DFT results

formula & space group & theory & remark & formation energy [eV per atom] \\
\hline
In2S & P-3m1 & r²SCAN & - & -0.4 \\
orthorhombic Nb$_4$Mo$_3$Ni & Pmmm, orthorhombic & r²SCAN & - & -0.1 \\
orthorhombic TiRuAl$_4$ & Amm2, orthorhombic & SevenNet-l3i5 (machine-learned potential) & - & -0.5 \\
Ta5V2 & R-3m & HSE & - & 0.0 \\
triclinic H$_2$GaBr$_5$ & P1, triclinic & optB88-vdW & - & -0.7 \\
cubic K$_2$TaBiO$_6$ & Fm$\bar{3}$m, cubic & HSE & doubtful: it includes the strain energy of another functional's geometry & -1.9 \\
rhombohedral YAlCO & R$\bar{3}$m, rhombohedral & GGA-PBEsol & - & -1.7 \\
tetragonal CsKNa$_2$Se$_2$ & P4mm, tetragonal & GGA-PBEsol & - & -1.1 \\
orthorhombic Li$_2$AgCl$_3$ & Immm, orthorhombic & r2SCAN+SOC & - & -1.5 \\
monoclinic TaNb$_3$CN & Cm, monoclinic & OFR2 & doubtful: it includes the strain energy of another functional's geometry & -0.7 \\
hexagonal SrCo$_3$AlGa & P6$_3$/mmc, hexagonal & GGA-PBEsol & - & -0.1 \\
Au6Sb3Te2Se & Cm & r²SCAN & - & 0.0 \\
hexagonal Mg$_2$ZrZn$_6$ & P6/mmm, hexagonal & HSE & - & -0.1 \\
trigonal Sn$_2$Ge$_5$Si & P3m1, trigonal & MS2 & doubtful: it includes the strain energy of another functional's geometry & 0.1 \\
ScAgS2 & P-3m1 & LDA & - & -1.4 \\
MgBeGe2As2P2 & C2 & PBEsol+D3 & - & -0.2 \\
cubic VInF$_3$ & Pm$\bar{3}$m, cubic & rMS-RPBEl & - & -2.1 \\
tetragonal MgZn$_3$Zr$_4$Rh$_4$ & I4mm, tetragonal & r²SCAN & - & -0.5 \\
MgGe2Zn2O5 & R3m & LDA & doubtful: it includes the strain energy of another functional's geometry & -1.4 \\
trigonal RuOF & P3m1, trigonal & rVV10 & - & -1.1 \\
tetragonal aluminium monoxycarbide (Al$_2$CO) & I$\bar{4}$2d, tetragonal & mBEEF & doubtful: it includes the strain energy of another functional's geometry & -1.5 \\
monoclinic Sr$_4$P$_2$ClBr & P2/m, monoclinic & PET-OMAD-S+D3(BJ) (machine-learned potential) & - & -1.8 \\
Al5P3Sb2 & R3m & PET-OMat-S (machine-learned potential) & - & -0.4 \\
triclinic TlGaCl$_3$F$_3$ & P1, triclinic & r2SCAN+D3(BJ)-ATM & doubtful: it includes the strain energy of another functional's geometry & -1.7 \\
tetragonal MgCd$_2$ZnSe$_4$ & P$\bar{4}$2m, tetragonal & HSE & doubtful: it includes the strain energy of another functional's geometry & -0.9 \\
HfZr2S5Se & P3m1 & HSE06+D3(BJ) & - & -1.8 \\
NaGaO2 & R-3m & r²SCAN & - & -1.7 \\
rhombohedral B$_2$Al$_3$P$_2$As$_3$ & R3m, rhombohedral & r²SCAN & - & -0.3 \\
tetragonal YCo$_2$SiP & I4mm, tetragonal & SevenNet-l3i5 (machine-learned potential) & - & -1.0 \\
trigonal Ca$_2$Au$_2$AsSb & P3m1, trigonal & HSE & - & -0.9 \\
monoclinic Te$_2$PtS$_6$ & C2/m, monoclinic & LDA & doubtful: it includes the strain energy of another functional's geometry & -0.2 \\
tetragonal RbNaSe & P4/nmm, tetragonal & GAM & - & -0.9 \\